Simulation summary

## IrCu₂S₄ [Imma]
r2SCAN meta-GGA results
field gradient Vzz (Ir): -14.3 ×10²¹ V/m²
field gradient's asymmetry (Ir): 0.69
quadrupole coupling size (Ir): 281 MHz
highest NQR line (Ir): 151 MHz

## CuPtSrSb₂ [P4/nmm]
r2SCAN meta-GGA results
field gradient Vzz (Pt): -11.3 ×10²¹ V/m²
field gradient's asymmetry (Pt): 0.00

## AuMg₂Sc [Cmcm]
r2SCAN meta-GGA results
field gradient Vzz (Au): 14.0 ×10²¹ V/m²
field gradient's asymmetry (Au): 0.09
quadrupole coupling size (Au): 185 MHz
highest NQR line (Au): 92.7 MHz

## Zn₄IrY₅ [P4/mmm]
r2SCAN meta-GGA results
field gradient Vzz (Ir): -1.84 ×10²¹ V/m²
field gradient's asymmetry (Ir): 0.00
quadrupole coupling size (Ir): 36.3 MHz
highest NQR line (Ir): 18.1 MHz

## PtPd₂Rh [P6₃/mmc]
r2SCAN meta-GGA results
field gradient Vzz (Pt): -3.92 ×10²¹ V/m²
field gradient's asymmetry (Pt): 0.00

## Hf2ZrNi2AuZn3 [Amm2]
r2SCAN meta-GGA results
field gradient Vzz (Au): 17.2 ×10²¹ V/m²
field gradient's asymmetry (Au): 0.12
quadrupole coupling size (Au): 228 MHz
highest NQR line (Au): 114 MHz

## GaPtLa₂ [P2₁/m]
r2SCAN meta-GGA results
field gradient Vzz (Pt): 32.3 ×10²¹ V/m²
field gradient's asymmetry (Pt): 0.31

## Na2IrTeO6 [R3]
r2SCAN meta-GGA results
field gradient Vzz (Ir): -30.7 ×10²¹ V/m²
field gradient's asymmetry (Ir): 0.50
quadrupole coupling size (Ir): 606 MHz
highest NQR line (Ir): 315 MHz

## CsHgCl2 [I4/mmm]
r2SCAN+rVV10 results
field gradient Vzz (Hg): -8.51 ×10²¹ V/m²
field gradient's asymmetry (Hg): 0.00

## AuPdTi₂ [P4/mmm]
r2SCAN meta-GGA results
field gradient Vzz (Au): -15.8 ×10²¹ V/m²
field gradient's asymmetry (Au): 0.00
quadrupole coupling size (Au): 208 MHz
highest NQR line (Au): 104 MHz

## Pt₂Zr₆C [P2₁/c]
r2SCAN meta-GGA results
field gradient Vzz (Pt): 27.6 ×10²¹ V/m²
field gradient's asymmetry (Pt): 0.33

## Zn₃Pt₄Sc [I4/mmm]
r2SCAN meta-GGA results
field gradient Vzz (Pt): 16.8 ×10²¹ V/m²
field gradient's asymmetry (Pt): 0.06